Formula, Space group, Case, Theory, Result, experiment
Zn3S2Te, P3m1, -, PBEsol, ρ_calc 4.881 g/cm^3; average nearest-neighbor distance ⟨dNN⟩ 2.365 Å; a-axis length 3.960 Å; c-axis lattice parameter 9.717 Å; mean Zn-site bond distance (CN = 4) 2.432 Å, -
AgNO3, R3m, -, PBE, ρ_calc 4.223 g/cm^3; average nearest-neighbor distance ⟨dNN⟩ 1.556 Å; a-axis length 5.173 Å; c-axis lattice parameter 8.647 Å; mean Ag-site bond distance (CN = 9) 2.716 Å, AgNO3 (Pbca): density = 4.35 g/cm³ (298 K)
MoMnBa2O6, Fm-3m, +4.5% isotropic strain within the (001) plane, PBEsol, ρ_calc 6.345 g/cm^3; average nearest-neighbor distance ⟨dNN⟩ 2.132 Å; shortest Mn nearest-neighbour distance 1.945 Å; d_max from Mn to its first coordination shell 2.232 Å; strain along the (001) plane normal -3.168 %, -
B2 HgTe, -, -, PBE, ρ_calc 9.874 g/cm^3; average nearest-neighbor distance ⟨dNN⟩ 3.297 Å; a-axis length 3.807 Å; mean Hg-site bond distance (CN = 8) 3.297 Å, HgTe (F-43m): density = 8.17 g/cm³
CrZrHf2N4, Pmm2, -, PBE, ρ_calc 10.26 g/cm^3; average nearest-neighbor distance ⟨dNN⟩ 2.210 Å; a-axis length 3.172 Å; unit-cell parameter b 4.510 Å; c-axis lattice parameter 6.295 Å; mean Cr-site bond distance (CN = 6) 2.219 Å, -
GaIn10Ge, C2, -, PBE, ρ_calc 6.803 g/cm^3; average nearest-neighbor distance ⟨dNN⟩ 3.254 Å; a-axis length 11.41 Å; unit-cell parameter b 5.676 Å; c-axis lattice parameter 10.19 Å; β angle of the conventional unit cell 107.2 deg, -
HfSiC2, P3m1, -, PBEsol, ρ_calc 7.385 g/cm^3; average nearest-neighbor distance ⟨dNN⟩ 1.971 Å; a-axis length 3.313 Å; c-axis lattice parameter 21.82 Å; mean Hf-site bond distance (CN = 4) 2.110 Å, -
Ba4Zr3SnO12, Im-3m, -, LDA, ρ_calc 6.611 g/cm^3; average nearest-neighbor distance ⟨dNN⟩ 2.241 Å; a-axis length 8.289 Å; mean Sn-site bond distance (CN = 6) 2.065 Å, -
chalcopyrite AlAgS2, I-42d, -, r2SCAN, ρ_calc 3.903 g/cm^3; average nearest-neighbor distance ⟨dNN⟩ 2.333 Å; a-axis length 5.723 Å; c-axis lattice parameter 10.34 Å; mean Al-site bond distance (CN = 4) 2.256 Å, "density = 3.94 g/cm³ (chalcopyrite), a = 5.707, c = 10.28 Å (chalcopyrite, 298 K)"
rock-salt ZrN, Fm-3m, -, PBE, ρ_calc 7.209 g/cm^3; average nearest-neighbor distance ⟨dNN⟩ 2.297 Å; a-axis length 4.594 Å; mean Zr-site bond distance (CN = 6) 2.297 Å, "density = 7.1 g/cm³, a = 4.567 Å (NaCl type)"
GaInO3, Pnma, -, PBEsol, ρ_calc 7.311 g/cm^3; average nearest-neighbor distance ⟨dNN⟩ 2.016 Å; a-axis length 5.348 Å; unit-cell parameter b 7.674 Å; c-axis lattice parameter 5.147 Å; mean Ga-site bond distance (CN = 6) 1.996 Å, -
PaN, P6_3mc, -, r2SCAN, ρ_calc 11.05 g/cm^3; average nearest-neighbor distance ⟨dNN⟩ 2.211 Å; a-axis length 3.607 Å; c-axis lattice parameter 6.537 Å; closest interatomic contact involving protactinium 2.211 Å, -